C (space group Fd-3m), N on C's site next to a vacancy of C, net spin 0 μB at charge +1 and 1 μB at charge 0; HSE06 (remark: may be a broken-symmetry spin state); mass-weighted atomic displacement between the relaxed +1 and 0 charge states: 0.39 amu^½ Å; largest single-atom relaxation between charge states +1 and 0: 0.04 angstrom
magnesium oxide (MgO), substitutional C impurity at the O site, net spin moment: 0 μB for charge +4, 1 μB for charge +3; HSE06 (remark: it has rearranged away from the named sites; one charge is never the lowest (negative U); an unsure charge correction); mass-weighted atomic displacement between the relaxed +4 and +3 charge states: 4.25 amu^½ Å; largest single-atom relaxation between charge states +4 and +3: 0.53 angstrom
silicon (Si), complex formed by a N substitutional and a Pt substitutional, net spin moment: 0 μB for charge +1, 1 μB for charge 0; r2SCAN (remark: one charge is never the lowest (negative U)); mass-weighted atomic displacement between the relaxed +1 and 0 charge states: 1.30 amu^½ Å; largest single-atom relaxation between charge states +1 and 0: 0.08 angstrom
sapphire (aluminum oxide), substitutional Au impurity at the Al site, net spin moment: 2 μB for charge 0, 1 μB for charge -1; HISS; mass-weighted atomic displacement between the relaxed 0 and -1 charge states: 2.87 amu^½ Å; largest single-atom relaxation between charge states 0 and -1: 0.18 angstrom
wurtzite GaN (space group P63mc), Mg on Ga's site next to a vacancy of Ga, net spin 2 μB at charge 0 and 3 μB at charge -1, in a metastable form at charge 0; DD-r2SCAN (remark: may be a broken-symmetry spin state; the spin is unsure); mass-weighted atomic displacement between the relaxed 0 and -1 charge states: 1.82 amu^½ Å; largest single-atom relaxation between charge states 0 and -1: 0.17 angstrom
boron nitride (BN) (space group F-43m), B self-interstitial, net spin moment: 0 μB for charge +3, 1 μB for charge +2; DD-r2SCAN (remark: one charge is never the lowest (negative U)); mass-weighted atomic displacement between the relaxed +3 and +2 charge states: 2.39 amu^½ Å; largest single-atom relaxation between charge states +3 and +2: 0.66 angstrom
aluminum nitride (AlN), complex formed by a substitutional B impurity at the Al site and a N vacancy, M_tot = 1 μ_B at q = -2, M_tot = 0 μ_B at q = -3, metastable state at q = -2; r2SCAN (remark: it has rearranged away from the named sites; one charge is never the lowest (negative U); the same atoms are lower as another defect); mass-weighted atomic displacement between the relaxed -2 and -3 charge states: 1.97 amu^½ Å; largest single-atom relaxation between charge states -2 and -3: 0.29 angstrom
V_Ga near the interface of Si3N4 on polar Al0.25Ga0.75N surfaces, depth 5.8 Å into Al0.25Ga0.75N from interface 1 (metal-face Al0.25Ga0.75N(0001)/Si3N4 interface), bonded to 4 N; HSE06 (remark: one site in one model; the defect moves or rebonds away from this site; this method missed its lab check; includes rebonding); ΔQ between the relaxed geometries of charge states +2 and 0: 10.9 amu^½ Å